Calculated properties

| Crystal | Symmetry | System | Theory | E_f [eV] |
|---|---|---|---|---|
| ordered CdSe₀.₁₂₅Te₀.₈₇₅ | R3m, #160 | Va_Te (q = 0) center (site 4 of 7), 48-atom cell, from the pure elements | r2SCAN | 2.86 |
| VTiSi₄ | C2/m, #12 | Va_Si (q = 0) center (next to 4 Si, 1 Ti and 3 V), 36-atom cell, from the pure elements | PET-OMAD-S (machine-learned potential) | 0.87 |